DFT results

The reaction Hf(NMe2)4 → Hf(NMe2)3* + NMe2* (Hf(NMe2)4 = tetrakis(dimethylamido)hafnium) at a full inhibitor layer of acetic acid (bound by AcOH → C2H3O2* + ½ H2; 7.4 per nm²), less one molecule per cell, on clean W(110) (A = 1.48 nm² per cell) was studied in r2SCAN+rVV10 (remark: not checked against measurements; from a constrained structure, not a true saddle; the inhibitors move aside, over an unknown barrier), where its transition-state energy (relative to the separated reactants) equals 3.14 eV, its activation barrier (from the adsorbed state) equals 3.67 eV and its shift of the transition-state energy by the inhibitor (inhibited less uninhibited surface, each at its best site) equals 6.72 eV.

The reaction O-H* + Ta(NMe2)5 → O-Ta(NMe2)4* + HNMe2 (Ta(NMe2)5 = pentakis(dimethylamido)tantalum) at a full inhibitor layer of acetic acid (bound by AcOH + OH* → C2H3O2* + H2O; 3.4 per nm²) on amorphous SiO2 with 4.1 OH/nm² (A = 1.45 nm² per cell) was studied in ωB97M-V//r2SCAN+rVV10 (remark: not checked against measurements; one patch of a glass that a learned potential made; the slab has a lower form), where its transition-state energy (relative to the separated reactants) equals 0.43 eV, its activation barrier (from the adsorbed state) equals 1.33 eV, its shift of the transition-state energy by the inhibitor (inhibited less uninhibited surface, each at its best site) equals 1.58 eV and its reaction energy (from the separated reactants to the separated products) equals -0.35 eV.

The reaction [C4H10O3P]* + HfCl4 → Cl* + [C4H10O3P]HfCl3* at a full inhibitor layer of butylphosphonic acid (bound by BuPO3H2 → PC4H10O3* + ½ H2; 5.4 per nm²) on clean Cu(111) (A = 1.48 nm² per cell) was studied in optB88-vdW//r2SCAN+rVV10 (remark: not checked against measurements; a higher saddle may lie on the way; an inhibitor lifts off the surface, over an unknown barrier; includes a rearrangement of the surface; the top may be a constrained point on the way into the layer), where its transition-state energy (relative to the separated reactants) equals 0.66 eV.

The reaction O-H* + Hf(NMe2)4 → O-Hf(NMe2)3* + HNMe2 (Hf(NMe2)4 = tetrakis(dimethylamido)hafnium) at a full inhibitor layer of butylamine (bound by BuNH2 + OH* → C4H10N* + H2O; 4.2 per nm²), less one molecule per cell, on amorphous HfO2 with 6.7 OH per nm² (1.19 nm² cell) was studied in optB88-vdW//r2SCAN+rVV10 (remark: not checked against measurements; from a constrained structure, not a true saddle; one patch of a glass that a learned potential made; the top may be a constrained point on the way into the layer), where its transition-state energy (relative to the separated reactants) equals -0.62 eV and its shift of the transition-state energy by the inhibitor (inhibited less uninhibited surface, each at its best site) equals 1.39 eV.

The reaction HfCp(NMe2)3 → C11H22HfN3* + H* (by C-H scission; HfCp(NMe2)3 = (cyclopentadienyl)tris(dimethylamido)hafnium) at a full inhibitor layer of 3-hexyne (bound by hexyne → C6H9* + ½ H2; 3.2 per nm²) on clean Ru(0001) (A = 1.57 nm² per cell) was studied in rev-vdW-DF2//r2SCAN+rVV10 (remark: not checked against measurements), where its transition-state energy (relative to the separated reactants) equals 1.27 eV, its activation barrier (from the adsorbed state) equals 2.00 eV and its shift of the transition-state energy by the inhibitor (inhibited less uninhibited surface, each at its best site) equals 3.60 eV.

The reaction Si-C + HF → Si-F + H-C of one molecule with one Si-C bond in H-free amorphous silicon oxycarbide with 9 at.% C (Si42C10O64 model) (at one 1.98 Å bond picked for a low product, with the attacked Si bonded to 3 O and 1 C, and the leaving C to 4 Si at angles of 108°, 108° and 120° to the bond) was studied in r2SCAN+rVV10 (remark: barely checked against measurements; the glass is a bond-switching model; probably about 0.2 eV too low, to judge by coupled cluster on molecules), where its transition-state energy (relative to the free gas and the empty glass) equals 1.40 eV and its activation barrier (from the molecule's lowest state beside the bond) equals 2.01 eV.

Within rev-vdW-DF2//r2SCAN+rVV10, the reaction [C2F3O2]* + Mo(CO)6 → [C2F3O2]Mo(CO)5* + CO at a full inhibitor layer of CF3COOH (bound by CF3COOH + NH2* → C2O2F3* + NH3; 3.4 per nm²), less one molecule per cell, on a-Si3N4 slab terminated by NH2 (4.3 nm⁻²) and NH (4.3 nm⁻²) (A = 1.16 nm² per cell) (remark: not checked against measurements; its edge-sharing tetrahedra may be unusually reactive; one patch of a glass that a learned potential made; the slab has a lower form) is found to have a transition-state energy (relative to the separated reactants) of 0.98 eV, an activation barrier (from the adsorbed state) of 1.50 eV, a reaction energy (from the separated reactants to the adsorbed products) of 0.50 eV and a reaction energy (from the separated reactants to the separated products) of 0.70 eV.

Within rev-vdW-DF2//r2SCAN+rVV10, the reaction [C4H9S]* + SiH2(NEt2)2 → NEt2* + [C4H9S]SiH2(NEt2) (SiH2(NEt2)2 = bis(diethylamino)silane) at a full inhibitor layer of butanethiol (bound by BuSH → C4H9S* + ½ H2; 5.9 per nm²) on clean Mo(110) (A = 1.54 nm² per cell) (remark: not checked against measurements; a structure isn't fully relaxed; from a constrained structure, not a true saddle) is found to have a transition-state energy (relative to the separated reactants) of 7.01 eV and an activation barrier (from the adsorbed state) of 7.47 eV.